First-principles data

Task: estimate the PBEsol result for Mo4Ni3 (P6/mmm).
Answer: bulk modulus 271 GPa

Task: estimate the HSE06 result for tetragonal MgPd4Zn3 (P4/mmm).
Answer: bulk modulus 132 GPa

Task: estimate the PBEsol result for Ni2AlP (P21/c).
Answer: bulk modulus 167 GPa

Task: estimate the HSE06 result for monoclinic Sr2Cu2Zn (C2/m).
Answer: bulk modulus 30 GPa

Task: estimate the PET-OMAD-S (machine-learned potential) result for Sr2ZnNAs (P21/m).
Answer: bulk modulus 53 GPa

Q: What does PBEsol give for Sc2Ni6Si (C2/m)?
A: The bulk modulus is 169 GPa.

Task: estimate the PBEsol result for tetragonal Rh2ZnIn2 (P4/mbm).
Answer: bulk modulus 145 GPa

Q: What does SevenNet-l3i5+D3(BJ) (machine-learned potential) give for chalcopyrite AgAlS2 (I-42d)?
A: The bulk modulus is 72 GPa.

Q: What does MACE-MPA-0 (machine-learned potential) give for triclinic Mg3MnSn2Br18 (P-1)?
A: The bulk modulus is 17 GPa.

Q: What does MACE-MPA-0 (machine-learned potential) give for tetragonal Ca5Ga (P4/mmm)?
A: The bulk modulus is 20 GPa.

Task: estimate the r2SCAN result for orthorhombic BaCuGa2 (Cmcm).
Answer: bulk modulus 52 GPa

Task: estimate the PBEsol result for Ge2SnTe4 (C2/m).
Answer: bulk modulus 38 GPa

Task: estimate the r2SCAN result for HfTiAu2 (C2/m).
Answer: bulk modulus 148 GPa

Q: What does HSE06 give for monoclinic BaSrCuSi2O7 (P21)?
A: The bulk modulus is 92 GPa.

Task: estimate the rVV10 result for rhombohedral CrSb3S8 (R-3m).
Answer: bulk modulus 37 GPa

Task: estimate the r2SCAN result for cubic Zn3PbSe4 (Pm-3m).
Answer: bulk modulus 68 GPa

Q: What does PET-OMAD-S (machine-learned potential) give for tetragonal Ba4CaAg (P4/mmm)?
A: The bulk modulus is 12 GPa.

Task: estimate the r2SCAN result for monoclinic Ti5MnIr6 (P2/m) (remark: not the ground state).
Answer: bulk modulus 236 GPa

Q: What does SevenNet-l3i5 (machine-learned potential) give for orthorhombic Ir2Ni5Ga (Fmmm)?
A: The bulk modulus is 226 GPa.

Task: estimate the r2SCAN result for monoclinic Cs2Ga2AsPO (Cm).
Answer: bulk modulus 32 GPa

Task: estimate the PBEsol result for Hf2Ta2CN3 (P-3m1).
Answer: bulk modulus 313 GPa

Task: estimate the PET-OMat-S (machine-learned potential) result for orthorhombic Cu2AsSe2S (Cmc21).
Answer: bulk modulus 48 GPa

Task: estimate the SevenNet-l3i5 (machine-learned potential) result for tetragonal TaNbW4Mo2 (P-4m2).
Answer: bulk modulus 272 GPa

Task: estimate the PBEsol result for TiIrO4 (I41md).
Answer: bulk modulus 260 GPa